Calculated properties

Mg2CdZn3 (#194) was studied in r2SCAN, where its heat of formation equals -0.1 eV/atom. CaLu2H4O2 (#44) was studied in r2SCAN, where its heat of formation equals -1.8 eV/atom. Within r²SCAN+D4, AcHO (#216) is found to have a heat of formation of -2.4 eV/atom. Ba2ZnMoO6 (#225) was studied in HSE06, where its heat of formation equals -2.4 eV/atom.